First-principles data

At the HSE06 level, TaW2Pt (Fm-3m) shows a density of states within about 0.2 eV of the Fermi level of 0.812 states/eV per atom and a mean Fermi velocity of 3.836 10⁵ m/s.
According to BEEF-vdW, La6Zn4CdSi (Cmmm) has a density of states within about 0.4 eV of the Fermi level of 0.940 states/eV per atom.